First-principles data

A neutral zinc monovacancy (site 2 of 3) in ZnMgO₂ [P3m1, no. 156] (36-atom cell) was studied in GGA-PBE, where its total spin moment per cell equals 1.97 μ_B and its maximum spin magnetic moment on a single atom equals 0.329 μ_B.